* YCoNi3Sn6 in Cm, monoclinic: BLYP mean density of states in a window of roughly ±0.4 eV centred on E_F 0.606 states/eV per atom
* C10H8N2 in P21/c, monoclinic, ε = +3% along [001], all other strain components zero: rVV10 m_e* 4.27 m0